First-principles data

With PET-OMat-S (machine-learned potential), we obtain for BVS$_4$ [I$\bar{4}$] an elastic tensor component C$_{44}$ of 15.75 GPa, an isotropic Poisson ratio (VRH) of 0.225, a longitudinal acoustic velocity (polycrystalline average) of 3.968 km s⁻¹, a transverse elastic wave velocity in the polycrystal of 2.364 km s⁻¹ and a Θ$_D$ (elastic) of 279.4 K.

With r2SCAN, we obtain for ordered YSc$_{0.5}$Al$_{0.5}$N$_2$ [I4/mmm] an orientationally averaged effective hole mass (harmonic average) of 0.380 m₀.

Calculations on a (110) film of Au (about 9 Å thick, with Ag for the outermost Au) with PBE yield a N(E) within ~0.2 eV of E$_F$ of 0.324 states/eV per atom.

With r2SCAN, we obtain for the (001) facet of B1 GeC (slab thickness = 19.5 Å) a N(E) within ~0.2 eV of E$_F$ of 0.358 states/eV per atom.

Calculations on an Al atom occupying a Si lattice site (AlSi) (site 4 of 6) in ordered Sn$_{0.25}$Ge$_{0.375}$Si$_{0.375}$ [P1] (1/12 substitution) with PBEsol yield a unit cell dimension a of 4.100 Å, a b-axis length of 7.126 Å, a unit-cell edge length c of 13.62 Å, an average bond length at the dopant site (4 nearest neighbors) of 2.490 Å and a volume change per atom of 0.506 %.

With LDA+U, we obtain for ZrSnO$_4$ [I4$_1$/amd] a cell volume per atom of 12.9 Å³ per atom.

Calculations on a Nb atom occupying a Hf lattice site (NbHf) in ordered Hf$_{0.5}$Ti$_{0.5}$C [R$\bar{3}$m] (14.3% Nb doping) with r2SCAN yield a unit cell dimension a of 3.173 Å, a unit-cell edge length c of 15.47 Å, an average bond length at the dopant site (6 nearest neighbors) of 2.242 Å and a volume change per atom of -0.834 %.

With LDA, we obtain for the (11$\bar{2}$0) facet of In$_2$AlP$_2$As [P3m1] (slab thickness = 8.3 Å) an ionization potential of 5.49 eV.

With PET-OMAD-S (machine-learned potential), we obtain for the (11$\bar{2}$0) facet of ordered Hg$_{0.4}$Zn$_{0.6}$S$_{0.8}$Se$_{0.2}$ [R3m] (slab thickness = 4.0 Å) a surface energy of 0.25 J m-2.

Calculations on the (11$\bar{2}$0) facet of CuPt-ordered Al$_{0.5}$Ga$_{0.5}$As (slab thickness = 8.0 Å) with RPBE+D3 yield an ionization potential of 4.98 eV.

With PBE, we obtain for Mg3Ag [Immm] a theoretical density of 3.679 g/cm³, a mean NN distance of 2.863 Å, a unit cell dimension a of 3.442 Å, a b-axis length of 4.863 Å, a unit-cell edge length c of 9.749 Å and an average distance from Mg to its 12 nearest neighbors of 3.129 Å.

Calculations on the (10$\bar{1}$0) facet of YAl$_2$N$_3$ [P$\bar{3}$m1] (slab thickness = 5.4 Å) with PBE yield a WF of 4.31 eV.

Calculations on AgSe [C2/c] with PBE yield a calculated bandgap of 0.00 eV.

With PBEsol, we obtain for the (001) facet of gamma-LiAlO$_2$ (slab thickness = 14.1 Å) an electron affinity (EA) of 2.47 eV.

Calculations on ordered Al$_{0.75}$Ga$_{0.25}$P [P$\bar{4}$3m] with PBEsol+D3 (remark: doubtful: it includes the strain energy of another functional's geometry) yield an enthalpy of mixing ΔH$_{mix}$ from the F$\bar{4}$3m end members AlP and GaP of 3.173 meV per atom.

Calculations on ordered Sr$_{0.5}$Ca$_{2.5}$NbO$_4$ [I4/mmm] with r2SCAN yield a cell volume per atom of 13.1 Å³ per atom.